DFT results

When an O atom (bonded to 3 Ga; 2.69 Å from the defect) at interstitial H (charge +1; as a hydroxyl; nearest metals Ga at 2.4 Å, Ga at 2.4 Å, Ga at 3.0 Å, Ga at 3.1 Å and In at 3.4 Å) in amorphous ternary oxide containing indium and gallium in a mole ratio of 1 to 2 is calculated with r²SCAN (remark: such values missed their lab check; a learned potential made the glass; the sign means little, as η is near 1), the ¹⁷O QCC (C_Q) is 4.39 MHz and the asymmetry ηQ of the quadrupole coupling tensor is 0.99.

We ran LAK on r²SCAN geometries on an O atom (bonded to 1 In and 2 Ga at 1.82 to 2.22 Å) in amorphous phase of In-Ga-Zn-O with 1:4:1 cation stoichiometry (no defects, quench #4) (remark: such values missed their lab check; a learned potential made the glass) and found that its ¹⁷O QCC (C_Q) is 3.97 MHz.

We ran HSE06 on r²SCAN geometries on an O atom (bonded to 2 In and 1 Ga; 3.00 Å from the defect) at interstitial H (charge -1; as H on metal; nearest metals Zn at 1.6 Å, In at 2.3 Å, In at 2.6 Å, Zn at 3.7 Å and Ga at 3.7 Å) in amorphous phase of In-Ga-Zn-O with 3:1:1 cation stoichiometry (remark: such values missed their lab check; a learned potential made the glass; usually not the lowest form at this charge; includes a lasting rearrangement of the glass) and found that its ¹⁷O QCC (C_Q) is 4.68 MHz.

When an O atom (of a hydroxyl; neighbours Ga at 1.88 Å (which has 5 O), Ga at 2.09 Å (5 O); H at 0.990 Å; 0.99 Å from the defect) at interstitial H (charge -1; as a hydroxyl; nearest metals Zn at 2.3 Å, Ga at 2.3 Å, Ga at 2.4 Å, Ga at 2.7 Å and Ga at 3.0 Å) in amorphous ternary oxide containing gallium and zinc in a mole ratio of 5 to 1 is calculated with HSE06 on r²SCAN geometries (remark: such values missed their lab check; a learned potential made the glass; metals trap two of the electrons; includes a lasting rearrangement of the glass; the sign means little, as η is near 1), the ¹⁷O QCC (C_Q) is -5.49 MHz and the asymmetry ηQ of the quadrupole coupling tensor is 0.98.

We ran HSE06 on r²SCAN geometries on an O atom (bonded to 1 Ga and 2 Zn; 3.22 Å from the defect) at interstitial H (charge +1; as a hydroxyl; nearest metals Zn at 2.3 Å, Zn at 2.4 Å, Zn at 2.4 Å, Ga at 2.6 Å and Zn at 3.1 Å) in amorphous Ga-Zn oxide (Ga:Zn = 1:5) (remark: such values missed their lab check; a learned potential made the glass; includes a lasting rearrangement of the glass) and found that its ¹⁷O QCC (C_Q) is 4.34 MHz.

When an O atom (bonded to 1 In and 2 Ga at 1.84 to 2.12 Å) in amorphous phase of In-Ga-Zn-O with 3:2:1 cation stoichiometry (no defects, quench #7) is calculated with r²SCAN with semicore states (remark: such values missed their lab check; a learned potential made the glass), the ¹⁷O QCC (C_Q) is 4.49 MHz.

When an O atom (bonded to 2 In and 2 Zn; 2.98 Å from the defect) at interstitial H (charge +1; as a hydroxyl; nearest metals Ga at 2.6 Å, In at 2.7 Å, In at 2.7 Å, Zn at 3.2 Å and Ga at 3.2 Å) in amorphous In-Ga-Zn oxide (In:Ga:Zn = 2:3:1) is calculated with LAK on r²SCAN geometries (remark: such values missed their lab check; a learned potential made the glass; includes a lasting rearrangement of the glass), the ¹⁷O QCC (C_Q) is -1.66 MHz.

We ran HSE06 on r²SCAN geometries on an O atom (bonded to 2 Ga and 1 Zn; 3.06 Å from the defect) at interstitial H (charge -1; as H on metal; nearest metals Zn at 1.7 Å, Ga at 1.7 Å, Ga at 2.8 Å, Ga at 3.0 Å and Ga at 3.4 Å) in amorphous Ga-Zn oxide (Ga:Zn = 2:1) (remark: such values missed their lab check; a learned potential made the glass; usually not the lowest form at this charge) and found that its ¹⁷O QCC (C_Q) is 4.90 MHz.

When an O atom (bonded to 3 Ga; 2.48 Å from the defect) at an O vacancy holding one H (charge -1; as H on metal; the missing O was bonded to 3 Ga; nearest metals Ga at 1.9 Å, Ga at 2.0 Å, Ga at 2.2 Å, Ga at 3.0 Å and Ga at 3.2 Å) in a-Ga2O3 is calculated with HSE06 on r²SCAN geometries (remark: such values missed their lab check; a learned potential made the glass; metals trap two of the electrons), the ¹⁷O QCC (C_Q) is 5.20 MHz.

When an O atom (bonded to 2 In and 2 Ga; 3.61 Å from the defect) at interstitial H (charge -1; as H on metal; nearest metals In at 1.9 Å, In at 2.0 Å, In at 2.3 Å, Ga at 3.2 Å and In at 3.3 Å) in amorphous In-Ga oxide (In:Ga = 2:1) is calculated with HSE06 on r²SCAN geometries (remark: such values missed their lab check; a learned potential made the glass; usually not the lowest form at this charge), the ¹⁷O QCC (C_Q) is 3.10 MHz.

When an O atom (bonded to 1 In, 1 Ga and 1 Zn at 1.82 to 2.08 Å) in amorphous phase of In-Ga-Zn-O with 1:3:2 cation stoichiometry (no defects, quench #8) is calculated with LAK on r²SCAN geometries (remark: such values missed their lab check; a learned potential made the glass), the ¹⁷O QCC (C_Q) is 4.01 MHz.

We ran r²SCAN on an O atom (bonded to 3 In and 1 Ga; 2.63 Å from the defect) at an O vacancy holding one H (charge +1; as H on metal; the missing O was bonded to 3 In and 1 Ga; nearest metals In at 2.1 Å, Ga at 2.2 Å, In at 2.2 Å, In at 2.5 Å and In at 3.4 Å) in amorphous ternary oxide containing indium and gallium in a mole ratio of 3 to 1 (remark: such values missed their lab check; a learned potential made the glass) and found that its ¹⁷O QCC (C_Q) is -2.24 MHz and its asymmetry ηQ of the quadrupole coupling tensor is 0.60.

We ran LAK on r²SCAN geometries on an O atom (bonded to 2 In and 2 Zn at 1.99 to 2.18 Å) (the lower in coupling of 2 such) in amorphous In-Ga-Zn oxide (In:Ga:Zn = 2:1:3) (defect-free, quenched sample 4) (remark: such values missed their lab check; a learned potential made the glass; the sign means little, as η is near 1) and found that its ¹⁷O QCC (C_Q) is 2.65 MHz.

We ran HSE06 on r²SCAN geometries on an O atom (bonded to 4 Zn; 3.19 Å from the defect) at an O vacancy (charge 0; the missing O was bonded to 1 Ga and 2 Zn; nearest metals Ga at 1.5 Å, Zn at 1.5 Å, Zn at 1.9 Å, Ga at 3.0 Å and Zn at 3.3 Å) in amorphous Ga-Zn oxide (Ga:Zn = 1:2) (remark: such values missed their lab check; a learned potential made the glass) and found that its ¹⁷O QCC (C_Q) is 0.49 MHz.

When an O atom (bonded to 1 Ga and 3 Zn; 2.50 Å from the defect) at an O vacancy with one H 2.2 Å away (charge -1; as H on metal; the missing O was bonded to 2 Ga and 1 Zn; the metals nearest to the vacant site are Ga at 1.6 Å, Zn at 1.7 Å, Ga at 2.7 Å, Zn at 3.1 Å and Zn at 3.2 Å) in amorphous In-Ga-Zn oxide (In:Ga:Zn = 1:1:2) is calculated with HSE06 on r²SCAN geometries (remark: such values missed their lab check; a learned potential made the glass; metals trap two of the electrons, and in HSE06 such forms are almost never as stable as charge +1; includes a lasting rearrangement of the glass), the ¹⁷O QCC (C_Q) is -2.07 MHz.

We ran HSE06 on r²SCAN geometries on an O atom (bonded to 2 In and 3 Zn; 2.90 Å from the defect) at an O vacancy (charge 0; the missing O was bonded to 1 In and 3 Zn; nearest metals Zn at 1.5 Å, Zn at 1.7 Å, Zn at 1.8 Å, In at 2.8 Å and In at 2.9 Å) in amorphous ternary oxide containing indium and zinc in a mole ratio of 1 to 2 (remark: such values missed their lab check; a learned potential made the glass) and found that its ¹⁷O QCC (C_Q) is 1.80 MHz.